First-principles data

Hf3CN [R-3] by PBEsol (remark: doubtful) -> mean distance to the closest neighbouring atom 2.237 Å, cell length c 15.59 Å
NbCr2RuCN [Pm], periodic 2/2 multilayer by PBE (remark: doubtful: the cells may differ in a second way, such as a distortion that only some of them made, so their differences needn't come from the stated change) -> mean distance to the closest neighbouring atom 1.969 Å, angle between the a and c axes of the conventional cell 90.79 degrees, avg. NN distance (N) 1.883 Å, avg. NN distance (C) 1.933 Å